Calculated properties

An In atom (bonded to 5 O; 3.70 Å from the defect) at an O vacancy holding one H (charge +1; as H on metal; the missing O was bonded to 1 In, 1 Ga and 2 Zn; nearest metals Zn at 1.8 Å, Zn at 2.1 Å, In at 2.5 Å, Ga at 2.9 Å and Zn at 3.4 Å) in amorphous In-Ga-Zn-O (In:Ga:Zn = 4:2:3) was studied in DFT (r2SCAN) (remark: not checked against measurements; a learned potential made the glass; without the cell's charged background, about 0.2 eV higher per unit of positive charge; with the core hole its sign may differ), where its initial-state In 1s binding energy relative to the average for indium in the defect-free film equals 0.00 eV and its initial-state In 1s core-level binding energy shift relative to the same atom in the defect-free structure equals 0.01 eV.

An In atom (bonded to 6 O; 3.46 Å from the defect) at an O vacancy (charge 0; the missing O was bonded to 3 In and 1 Ga; nearest metals In at 2.0 Å, In at 2.1 Å, In at 2.3 Å, Ga at 2.6 Å and In at 3.5 Å) in amorphous In-Ga-Zn-O (In:Ga:Zn = 5:1:3) was studied in DFT (r2SCAN) (remark: not checked against measurements; a learned potential made the glass; it may ionize in a larger cell; with the core hole its sign may differ), where its initial-state In 1s binding energy relative to the average for indium in the defect-free film equals -0.05 eV and its initial-state In 1s core-level binding energy shift relative to the same atom in the defect-free structure equals -0.12 eV.

An In atom (bonded to 6 O; to 5 O without the defect; 3.14 Å from the defect) at interstitial H (charge -1; as a hydroxyl; nearest metals Ga at 2.5 Å, In at 2.6 Å, In at 2.7 Å, Ga at 2.8 Å and In at 3.1 Å) in amorphous In-Ga-Zn oxide (In:Ga:Zn = 4:1:1) was studied in DFT (r2SCAN) (remark: not checked against measurements; a learned potential made the glass; metals trap two of the electrons, and in HSE06 such forms are almost never as stable as charge +1; includes a lasting rearrangement of the glass; without the cell's charged background, about 0.2 eV higher per unit of positive charge; with the core hole its sign may differ), where its initial-state In 1s binding energy relative to the average for indium in the defect-free film equals 0.07 eV and its initial-state In 1s core-level binding energy shift relative to the same atom in the defect-free structure equals 0.00 eV.

An In atom (bonded to 5 O; 2.54 Å from the defect) at an O vacancy (charge 0; the missing O was bonded to 3 In and 1 Zn; nearest metals Zn at 1.6 Å, In at 1.9 Å, In at 2.5 Å, In at 2.9 Å and In at 3.1 Å) in amorphous In-Ga-Zn-O (In:Ga:Zn = 3:1:2) was studied in DFT (r2SCAN) (remark: not checked against measurements; a learned potential made the glass; it may ionize in a larger cell; with the core hole its sign may differ), where its initial-state In 1s binding energy relative to the average for indium in the defect-free film equals 0.07 eV and its initial-state In 1s core-level binding energy shift relative to the same atom in the defect-free structure equals -0.17 eV.

An In atom (bonded to 5 O; 3.76 Å from the defect) at an O vacancy holding one H (charge -1; as H on metal; the missing O was bonded to 1 Ga and 2 Zn; nearest metals Zn at 1.6 Å, Ga at 1.7 Å, Zn at 2.1 Å, Zn at 2.8 Å and Zn at 3.7 Å) in InGaZnO$_4$ in a low-density amorphous state at 5.24 g/cm³ was studied in DFT (r2SCAN) (remark: not checked against measurements; a learned potential made the glass; it may ionize in a larger cell; metals trap two of the electrons, and in HSE06 such forms are almost never as stable as charge +1; without the cell's charged background, about 0.2 eV higher per unit of positive charge; with the core hole its sign may differ), where its initial-state In 1s binding energy relative to the average for indium in the defect-free film equals -0.18 eV and its initial-state In 1s core-level binding energy shift relative to the same atom in the defect-free structure equals -0.07 eV.

Within DFT (r2SCAN), an In atom (bonded to 6 O; 3.35 Å from the defect) at interstitial H (charge -1; as a hydroxyl; nearest metals Ga at 2.3 Å, Ga at 2.8 Å, In at 2.9 Å, Zn at 2.9 Å and In at 3.3 Å) in amorphous In-Ga-Zn-O (In:Ga:Zn = 2:2:1) (remark: not checked against measurements; a learned potential made the glass; metals trap two of the electrons, and in HSE06 such forms are almost never as stable as charge +1; includes a lasting rearrangement of the glass; without the cell's charged background, about 0.2 eV higher per unit of positive charge; with the core hole its sign may differ) is found to have an initial-state In 1s binding energy relative to the average for indium in the defect-free film of -0.25 eV and an initial-state In 1s core-level binding energy shift relative to the same atom in the defect-free structure of 0.07 eV.

Within DFT (r2SCAN), an In atom (bonded to 5 O; 2.73 Å from the defect) at interstitial H (charge +1; as a hydroxyl; nearest metals Zn at 2.4 Å, In at 2.5 Å, Zn at 2.6 Å, In at 2.6 Å and In at 2.7 Å) in amorphous In-Zn oxide (In:Zn = 1:1) (remark: not checked against measurements; a learned potential made the glass; without the cell's charged background, about 0.2 eV higher per unit of positive charge; with the core hole its sign may differ) is found to have an initial-state In 1s binding energy relative to the average for indium in the defect-free film of 0.29 eV and an initial-state In 1s core-level binding energy shift relative to the same atom in the defect-free structure of -0.02 eV.

Within DFT (r2SCAN), an In atom (bonded to 5 O and 1 H; to 6 O without the defect; 2.08 Å from the defect) at an O vacancy holding one H (charge +1; as H on metal; the missing O was bonded to 2 In and 1 Ga; nearest metals In at 2.0 Å, In at 2.1 Å, Ga at 3.0 Å, In at 3.3 Å and Zn at 3.3 Å) in amorphous In-Ga-Zn-O (In:Ga:Zn = 1:2:1) (remark: not checked against measurements; a learned potential made the glass; without the cell's charged background, about 0.2 eV higher per unit of positive charge; with the core hole its sign may differ) is found to have an initial-state In 1s binding energy relative to the average for indium in the defect-free film of -0.07 eV and an initial-state In 1s core-level binding energy shift relative to the same atom in the defect-free structure of 0.67 eV.

Within DFT (r2SCAN), an In atom (bonded to 5 O; to 6 O without the defect; 3.35 Å from the defect) at an O vacancy (charge +2; the missing O was bonded to 2 In and 1 Ga; nearest metals In at 2.2 Å, Ga at 2.5 Å, Zn at 3.2 Å, Zn at 3.3 Å and In at 3.3 Å) in amorphous In-Ga-Zn-O (In:Ga:Zn = 5:1:6) (remark: not checked against measurements; a learned potential made the glass; includes a lasting rearrangement of the glass; without the cell's charged background, about 0.2 eV higher per unit of positive charge; with the core hole its sign may differ) is found to have an initial-state In 1s binding energy relative to the average for indium in the defect-free film of 0.11 eV and an initial-state In 1s core-level binding energy shift relative to the same atom in the defect-free structure of -0.42 eV.

Within DFT (r2SCAN), an In atom (bonded to 6 O; 3.74 Å from the defect) at an O vacancy holding two H (charge +2; as one H on metal and a hydroxyl; the missing O was bonded to 1 In and 2 Ga; nearest metals Ga at 1.7 Å, Ga at 2.2 Å, In at 2.4 Å, In at 3.2 Å and Ga at 3.4 Å) in indium gallium oxide (amorphous, 3 In per 1 Ga) (remark: not checked against measurements; a learned potential made the glass; includes a lasting rearrangement of the glass; without the cell's charged background, about 0.2 eV higher per unit of positive charge; with the core hole its sign may differ) is found to have an initial-state In 1s binding energy relative to the average for indium in the defect-free film of 0.22 eV and an initial-state In 1s core-level binding energy shift relative to the same atom in the defect-free structure of 0.11 eV.

An In atom (bonded to 5 O; 3.27 Å from the defect) at interstitial H (charge -1; as H on metal; nearest metals Zn at 1.7 Å, In at 2.0 Å, Ga at 2.7 Å, In at 3.2 Å and In at 3.3 Å) in amorphous In-Ga-Zn-O (In:Ga:Zn = 2:1:1) was studied in DFT (r2SCAN) (remark: not checked against measurements; a learned potential made the glass; usually not the lowest form at this charge; without the cell's charged background, about 0.2 eV higher per unit of positive charge; with the core hole its sign may differ), where its initial-state In 1s binding energy relative to the average for indium in the defect-free film equals 0.23 eV and its initial-state In 1s core-level binding energy shift relative to the same atom in the defect-free structure equals -0.07 eV.

An In atom (bonded to 5 O; 2.65 Å from the defect) at interstitial H (charge -1; as a hydroxyl; nearest metals In at 2.6 Å, In at 2.7 Å, In at 2.7 Å, In at 3.2 Å and In at 3.2 Å) in amorphous In2O3 was studied in DFT (r2SCAN) (remark: not checked against measurements; a learned potential made the glass; it may ionize in a larger cell; metals trap two of the electrons, and in HSE06 such forms are almost never as stable as charge +1; includes a lasting rearrangement of the glass; without the cell's charged background, about 0.2 eV higher per unit of positive charge; with the core hole its sign may differ), where its initial-state In 1s binding energy relative to the average for indium in the defect-free film equals 0.23 eV and its initial-state In 1s core-level binding energy shift relative to the same atom in the defect-free structure equals 0.13 eV.

An In atom (bonded to 6 O; 3.62 Å from the defect) at an O vacancy (charge 0; the missing O was bonded to 1 In and 2 Zn; nearest metals In at 1.2 Å, Zn at 2.3 Å, Zn at 2.4 Å, In at 3.0 Å and Zn at 3.1 Å) in amorphous In-Ga-Zn-O (In:Ga:Zn = 2:1:3) was studied in DFT (r2SCAN) (remark: not checked against measurements; a learned potential made the glass; includes a lasting rearrangement of the glass; with the core hole its sign may differ), where its initial-state In 1s binding energy relative to the average for indium in the defect-free film equals 0.14 eV and its initial-state In 1s core-level binding energy shift relative to the same atom in the defect-free structure equals 0.32 eV.

An In atom (neighbours O at 2.10, 2.10, 2.15 and 2.19 Å; H at 1.87 Å; nearest metal Zn at 2.92 Å; 1.87 Å from the defect) at interstitial H (charge -1; as H on metal; nearest metals In at 1.9 Å, In at 2.0 Å, In at 2.2 Å, In at 3.2 Å and Zn at 3.3 Å) in amorphous In-Zn oxide (In:Zn = 5:1) was studied in DFT (r2SCAN) (remark: not checked against measurements; a learned potential made the glass; usually not the lowest form at this charge; without the cell's charged background, about 0.2 eV higher per unit of positive charge; with the core hole its sign may differ), where its initial-state In 1s binding energy relative to the average for indium in the defect-free film equals 0.42 eV and its initial-state In 1s core-level binding energy shift relative to the same atom in the defect-free structure equals 0.07 eV.

An In atom (neighbours O at 2.07, 2.11, 2.12, 2.16 and 2.16 Å; nearest metal Zn at 2.99 Å; 2.58 Å from the defect) at interstitial H (charge +1; as a hydroxyl; nearest metals Zn at 2.5 Å, Zn at 2.6 Å, In at 2.6 Å, In at 2.6 Å and Zn at 2.8 Å) in amorphous In-Zn oxide (In:Zn = 1:2) was studied in DFT (r2SCAN) (remark: not checked against measurements; a learned potential made the glass; without the cell's charged background, about 0.2 eV higher per unit of positive charge; with the core hole its sign may differ), where its initial-state In 1s binding energy relative to the average for indium in the defect-free film equals 0.02 eV and its initial-state In 1s core-level binding energy shift relative to the same atom in the defect-free structure equals 0.32 eV.

Within DFT (r2SCAN), an In atom (bonded to 4 O; to 5 O without the defect; 2.05 Å from the defect) at an O vacancy (charge 0; the missing O was bonded to 3 In; nearest metals In at 1.7 Å, In at 2.1 Å, In at 2.1 Å, In at 3.1 Å and In at 3.6 Å) in amorphous In-Ga-Zn-O (In:Ga:Zn = 10:1:1) (remark: not checked against measurements; a learned potential made the glass; with the core hole its sign may differ) is found to have an initial-state In 1s binding energy relative to the average for indium in the defect-free film of 0.27 eV and an initial-state In 1s core-level binding energy shift relative to the same atom in the defect-free structure of 0.55 eV.